First-principles data

* orthorhombic Pd2 Ta1 in Immm: PET-OMat-S (machine-learned potential) lowest zone-center optical phonon frequency (negative if imaginary) 117.9 cm-1
* trigonal P2 Se3 in P-3m1: r²SCAN+D4 (remark: doubtful: the gap is so narrow that the bands may be inverted) hole effective mass (harmonic mean over directions) 0.345 m_e
* ZrTi2C in C2/m: DFT (r2SCAN) cell volume per atom 15.9 Å3/atom
* NiAs-type MgTe, +0.5% biaxial strain in the (0001) plane: AM05 elastic strain energy 0.389 meV per atom, avg. in-plane stress (+ = tension) 0.493 GPa
* BaAg2S2 in I4/mmm: MS1 E_f -0.89 eV atom⁻¹
* cubic Mo1 Ru1 Ti2 in Fm-3m: DFT (r2SCAN) E_f -0.41 eV atom⁻¹
* tetragonal Ir5 Pt3 in P4/mmm, at 5 GPa: PET-MAD-S 1.6 (machine-learned potential) lowest zone-center optical phonon frequency (negative if imaginary) 52.58 cm-1
* monoclinic Cu2 Ga2 Se3 Te1 in C2, +2.4% shear strain between [100] and [010]: SevenNet-l3i5 (machine-learned potential) lowest zone-center optical phonon frequency (negative if imaginary) 58.17 cm-1
* monoclinic As3 Nb3 P1 Sb2 Ta3 in C2, -2.25% biaxial strain in the (001) plane: r²SCAN+SOC cell volume per atom 17.8 Å3/atom
* rhombohedral As4 In5 Sb1 in R3m, at 1.5 GPa: PET-OMAD-S (machine-learned potential) (remark: without LO-TO splitting) top zone-centre optical mode 224 cm-1
* pyrochlore Lu2Hf2O7 in Fd-3m: r²SCAN+D3(BJ) total (electronic + ionic) dielectric constant 49.2
* trigonal Al2 Ba3 Mo1 O9 in P-3m1, at 2 GPa: B3LYP+SOC lowest zone-center optical phonon frequency (negative if imaginary) -66.57 cm-1